{"compound": "a-Si3N4 with 4.3 NH2/nm² and 4.3 NH/nm²", "system": "reaction Ru(tmm)(CO)3 → Ru(tmm)(CO)2* + CO (Ru(tmm)(CO)3 = tricarbonyl(trimethylenemethane)ruthenium) at a full inhibitor layer of 2,2,6,6-tetramethyl-3,5-heptanedione (enol) (bound by Hthd + NH2* → C11H19O2* + NH3; 1.7 per nm²), 1.16 nm² cell", "method": "HSE06-D3(BJ)//r2SCAN+rVV10", "remark": "not checked against measurements; from a constrained structure, not a true saddle; its edge-sharing tetrahedra may be unusually reactive; one patch of a glass that a learned potential made; the slab has a lower form", "transition-state energy (relative to the separated reactants) [eV]": 4.77, "activation barrier (from the adsorbed state) [eV]": 5.28, "shift of the transition-state energy by the inhibitor (inhibited less uninhibited surface, each at its best site) [eV]": 3.93}